crystal; case; functional; axial stress at an applied strain of 0% [GPa]; axial stress at an applied strain of 3% [GPa]; axial stress at an applied strain of 6% [GPa]; axial stress at an applied strain of 9% [GPa]; axial stress at an applied strain of 12% [GPa]; axial stress at an applied strain of 15% [GPa]
interstitial N at the Σ3 (111)[1-10] symmetric tilt grain boundary in bcc Mo; one N atom per 0.17 nm² of boundary, pulled along its normal at 0 K with the lateral lattice held, 30-site bicrystal 4.5 Å across at its narrowest with boundaries 14 Å apart, strain counted from the clean bicrystal's length, tension positive; RPBE; -4.0; 7.0; 15.4; 21.8; 23.2; 26.7